Q: What does HISS give for the Cl_O defect in a-In-Zn-O (In/Zn = 1/2) (mean value over the sites) (remark: a learned potential made the glass; not checked against measurements; the sites that gave a value needn't be typical)?
A: The energy change on filling the oxygen vacancy from ½Cl2 (charge +2 before and +1 after, Fermi level at the conduction band edge, negative if favourable) is -2.64 eV.

Task: estimate the HISS result for Cl on O's site in amorphous In-Ga oxide (In:Ga = 3:1) (at an O site originally bonded to In at 2.15 Å, In at 2.16 Å, In at 2.17 Å, In at 2.21 Å) (remark: a learned potential made the glass; not checked against measurements; one site in one model; includes a lasting rearrangement of the glass).
Answer: energy change on filling the oxygen vacancy from ½Cl2 (charge 0 before and +1 after, Fermi level at the conduction band edge, negative if favourable) -2.26 eV and energy change on filling the oxygen vacancy from ½Cl2 (charge +2 before and +1 after, Fermi level at the conduction band edge, negative if favourable) -2.87 eV